Computed values

Li14MgF16 (I4/mmm) (element: Li, temperature: 800, vacancies: 0) was studied in PET-MAD, by classical dynamics, where its log10 of the Li tracer diffusivity (or its upper bound) at 800 K in the defect-free crystal from universal MLIP molecular dynamics equals -5.92 cm²/s, its log10 of the Li-ion conductivity (or its upper bound) at 800 K in the defect-free crystal from MD with a universal machine-learning potential equals -0.67 S/cm and its Ea for Li diffusion (perfect crystal, uMLIP-MD) equals 0.50 eV.